Computed values

| Crystal | Symmetry | System | Method | Ionization energy [eV] |
|---|---|---|---|---|
| CuCrZrSe4 | P4122 | (110) surface | r²SCAN | 5.37 |
| Na6Be8O11 | P-1 | (10-1) surface | r²SCAN | 3.10 |
| Li6O(AsO4)Br(110) | F-43m | - | r²SCAN | 6.27 |
| spinel ZnIn2O4 | Fd-3m | (100) surface | r²SCAN | 6.00 |
| Gd3AlO6(110) | Cmc21 | - | r²SCAN | 5.11 |
| AuInTe2(001) | I-42m | - | r2SCAN+rVV10 | 5.80 |
| KYC8O8 | P4/mcc | (112) surface | r²SCAN | 6.02 |
| SrCa(O2)2 | C2 | (10-1) surface | r²SCAN | 4.73 |
| RaSbO2I(010) | Cmcm | - | r2SCAN+rVV10 | 6.48 |
| sulvanite Cu3VS4(100) | P-43m | - | r2SCAN+rVV10 | 4.57 |
| Hg5Te4Se | R3m | (11-20) surface | r2SCAN+rVV10 | 5.11 |
| TlY(BO3)2(10-14) | R-3 | - | r²SCAN | 6.65 |
| BaCaMgP2(130) | Cmc21 | - | r2SCAN+rVV10 | 3.11 |
| MgHg2CdTe4(001) | I-42m | - | r2SCAN+rVV10 | 5.63 |
| CuGeAsSe(010) | Pca21 | - | r²SCAN | 4.71 |
| KZn2(HPO4)(PO4) | P-1 | (001) surface plane | r²SCAN | 6.26 |
| potassium pyrosulfate(100) | C2/c | - | r²SCAN | 6.90 |
| TlSr2SbO6 | R-3 | (11-20) surface | r²SCAN | 6.25 |
| BaLu2O4 | Pnma | (001) surface | r2SCAN+rVV10 | 4.62 |
| ordered Hg0.2Cd0.8Te(11-20) | R3m | - | r2SCAN+rVV10 | 5.40 |
| lithium hexafluoroplumbate(10-10) | P-31m | - | r²SCAN | 9.38 |
| InAl2Sb3(010) | Cc | - | r2SCAN+rVV10 | 4.97 |
| rubidium tetrathioarsenate(110) | I-43m | - | r²SCAN | 3.79 |
| Mg2SnGeN4 | Pmn21 | (010) surface | r²SCAN | 4.86 |